Computed values

With MVS, we obtain for CoCrF6 (R-3) (remark: not the ground state) an electronic DOS in a window of about ±0.2 eV centered on the Fermi energy of 1.333 states/eV per atom, a spin polarization near the Fermi level of 1.90 % and a maximum atom-resolved spin moment of 3.196 Bohr magnetons.